Q: What does PBEsol ΔSCF on r2SCAN+rVV10 geometries give for a C atom (in C4H12N2Zr; bonded to 3 H and N; one of 4 alike) of the adsorbed product of the step O-H* + O-Zr(NMe2)3* → (O)2Zr(NMe2)2* + HNMe2 (earlier: Zr(NMe2)4 binds at O-H and loses NMe2 as HNMe2) on hydroxylated α-Al$_2$O$_3$(0001) termination with 15.3 μ-OH/nm² (adsorbed at an areal density of 0.73/nm²) (remark: not checked against measurements; the product may have lower forms)?
A: The C 1s BE shift relative to the average over 8 C atoms with 3 H and one N neighbor in free Zr(NMe2)4 molecules is -1.12 eV.

Task: estimate the HSE06 ΔSCF on r2SCAN+rVV10 geometries result for a C atom (in C8H19HfN2O2; bonded to 3 H and C; C-C 1.53 Å; one of 2 alike) of the adsorbed product of the step O-Hf(NEtMe)3* + AcOH → O-Hf(NEtMe)2(OAc)* + HNEtMe (earlier: Hf(NEtMe)4 binds at O-H and loses NEtMe as HNEtMe) on (101) surface of α-cristobalite SiO$_2$ with a single-silanol density of 4.9 nm⁻² (adsorbed at an areal density of 0.61/nm²) (remark: not checked against measurements; the product may have lower forms).
Answer: chemical shift ΔE$_b$ of the carbon 1s binding energy relative to carbon bonded to 3 hydrogen atoms and to carbon in AcOH vapour -1.91 eV

Task: estimate the HSE06 ΔSCF on r2SCAN+rVV10 geometries result for a C atom (in C12H29N3Ta; bonded to 2 H, N and C; one of 4 alike) of the adsorbed product of the step O-H* + Ta(NtBu)(NEt2)3 → O-Ta(NtBu)(NEt2)2* + HNEt2 on hydroxylated m-HfO$_2$(-111) with terminal and bridging OH coverages of 2.3 and 2.3 nm⁻² (adsorbed at an areal density of 0.76/nm²) (remark: not checked against measurements; the product may have lower forms).
Answer: core-level C 1s binding-energy shift (relative to C bonded to 2 H, N and C in gaseous Ta(NtBu)(NEt2)3, a mean over 6 such atoms) -0.42 eV

Q: What does r2SCAN ΔSCF on r2SCAN+rVV10 geometries give for a C atom (bonded to H, C and N; 2.9 Å above the adsorbate-free surface's top heavy atom) of intact adsorbed imidazole on hydroxylated monoclinic ZrO2(-111), with 4.5 bridging OH per nm² (coverage 0.75 per nm²) (remark: not checked against measurements)?
A: The core-level C 1s binding-energy shift (relative to C bonded to H, C and N in gaseous imidazole, 1.37 and 1.37 Å from its heavy neighbours) is -0.20 eV, the initial-state part of the C 1s shift (relative to C bonded to H, C and N in gaseous imidazole, 1.37 and 1.37 Å from its heavy neighbours) is 0.95 eV and the final-state (screening) part of the C 1s shift (relative to C bonded to H, C and N in gaseous imidazole, 1.37 and 1.37 Å from its heavy neighbours) is -1.15 eV.

Task: estimate the RPBE ΔSCF on r2SCAN+rVV10 geometries result for a C atom (in CO; bonded to O, and to 2 W of the surface) of the adsorbed product of the step Co(C5H5)(CO)* → Co(C5H5)* + CO* (earlier: CoCp(CO)2 dissociates at its bond to CO) on bare W(110) (coverage 0.88 per nm²) (remark: not checked against measurements; the product may have lower forms).
Answer: vacuum-referenced C 1s binding-energy shift ΔE$_b$ (adsorbate-free work function φ added) from C attached to O and Co in gaseous (η⁵-C₅H₅)Co(CO)₂ -2.93 eV

Q: What does r2SCAN ΔSCF on HSE06 geometries give for a C atom (bonded to 4 Si at 1.87 to 2.01 Å; 2.9 Å from the defect's centre; 1.5 Å into the 4H-SiC from the interface at the Si face (0001) of 4H-SiC) at a C vacancy (charge 0; 3.8 Å into the 4H-SiC from the interface at the Si face (0001) of 4H-SiC) in a stack of SiO$_2$ on the basal planes of 4H-SiC (remark: atoms' shifts narrowly missed their lab check; one small model of the interface)?
A: The C 1s XPS chemical shift from the mean binding energy in the defect-free 4H-SiC interior is 0.33 eV.